Formula, Case, Theory, Remark, "Loss of infrared intensity per cell, expressed as that of a single line of equal height [km/mol]"
otherwise H-terminated 4H-SiC(0001), "loss peak (mostly the Si-H stretch of SiH bonded to three C) in the infrared difference spectrum (after less before, reacting groups only, field normal to the surface, 20 cm-1 line width) of the step Cl* + H* → HCl(g) (at two neighbouring top atoms (Si-Cl and Si-H)), cell area 1.0 nm²", r²SCAN+rVV10, not checked against measurements; the product may have lower forms, 13
"In2O3(111) (bixbyite, hydroxylated, 3.4 bridging OH/nm²)", "loss peak (mostly the O-H stretch of OH bonded to two In) in the infrared difference spectrum (after less before, reacting groups only, field normal to the surface, 20 cm-1 line width) of the step O-H* + SiMe3(NMe2) → O-SiMe3* + HNMe2, cell area 1.8 nm²", r²SCAN+rVV10, not checked against measurements; noisy force constants; the product may have lower forms, 11
a-SiO2 terminated by OH at an areal density of 4.1 nm⁻², "loss peak (mostly the bend of OH bonded to Si; the lower in wavenumber of 2 such) in the infrared difference spectrum (after less before, reacting groups only, field normal to the surface, 20 cm-1 line width) of the step O-H* + O-Hf(C5H5)(NMe2)2* → (O)2Hf(C5H5)(NMe2)* + HNMe2 (earlier: HfCp(NMe2)3 binds at O-H and loses NMe2 as HNMe2), cell area 1.5 nm²", r²SCAN+rVV10, "not checked against measurements; one small patch, and a learned potential made the glass; the product may have lower forms", 5.9
"Si(110), with one H on each top Si atom", "loss peak (mostly the Si-H stretch of SiH bonded to three Si) in the infrared difference spectrum (after less before, reacting groups only, field normal to the surface, 20 cm-1 line width) of the step Si-H* + MoO2Cl2 → Si-MoO2Cl* + HCl, 1.3 nm² cell", r²SCAN+rVV10, "not checked against measurements; this method's intensities are noisy on Si and Ge, and weak ones by twofold or more; the product may have lower forms", 48